Simulation summary

monoclinic CoScF5 (C2/c) by r2SCAN+U → hole mass (along a) 37 m_e
orthorhombic CaVO3 (Pnma) by r2SCAN+U → hole mass (along c) 4.7 m_e, hole mass (along b) 4.8 m_e, hole mass (along a) 5.0 m_e
monoclinic Hg7P6Br4 (P21/c) by DFT-r2SCAN → hole mass (normal to the bc plane) 0.54 m_e, hole mass (along b) 0.59 m_e, hole mass (along c) 1.0 m_e
trigonal KFeCr2O8 (P-3) by r2SCAN+U → hole mass (in the ab plane) 4.2 m_e, hole mass (along c) 9.6 m_e
triclinic NaCuCoF5 (P-1) by r2SCAN+U → hole mass (at 17° from the normal to the ac plane) 2.0 m_e, hole mass (at 13° from c) 9.0 m_e, hole mass (at 17° from the normal to the bc plane) 13 m_e
orthorhombic Fr2ZnS2 (Ibam) by r2SCAN+rVV10 → hole mass (along c) 1.8 m_e, hole mass (along a) 2.7 m_e, hole mass (along b) 11 m_e
tetragonal CaCu2F11 (I4/mcm) by DFT-r2SCAN → hole mass (in the ab plane) 2.5 m_e, hole mass (along c) 38 m_e
monoclinic PuP2O6F2 (C2/m) by r2SCAN+rVV10 → hole mass (along b) 0.87 m_e, hole mass (normal to the bc plane) 4.8 m_e
rhombohedral K3LiZr3S8 (R-3m) by DFT-r2SCAN → hole mass (in the ab plane) 0.91 m_e, hole mass (along c) 5.4 m_e
tetragonal RbLaCr2O8 (P4/nnc) by DFT-r2SCAN → hole mass (in the ab plane) 3.6 m_e, hole mass (along c) 2.6 m_e
BaLa4Cu5O12 (P4/m) by DFT-r2SCAN → hole mass (in the ab plane) 6.5 m_e, hole mass (along c) 0.41 m_e
monoclinic H10B2N2 (Pc) by r2SCAN+rVV10 → hole mass (along b) 1.3 m_e, hole mass (at 3° from c) 2.6 m_e, hole mass (at 3° from the normal to the bc plane) 24 m_e
monoclinic K2MgPuSe4 (P2/m) by r2SCAN+rVV10 → hole mass (at 8° from a) 1.1 m_e, hole mass (at 8° from the normal to the ab plane) 8.5 m_e, hole mass (along b) 40 m_e
orthorhombic KNaCuCl3 (Cmcm) by DFT-r2SCAN → hole mass (along a) 3.5 m_e, hole mass (along c) 29 m_e
SnN2S2 (C2/m) by r2SCAN+rVV10 → hole mass (along b) 0.47 m_e, hole mass (along a) 0.68 m_e, hole mass (normal to the ab plane) 45 m_e
Ca3SiO5 (Cm) by DFT-r2SCAN → hole mass (at 4° from the normal to the ab plane) 2.2 m_e, hole mass (along b) 7.2 m_e, hole mass (at 4° from a) 13 m_e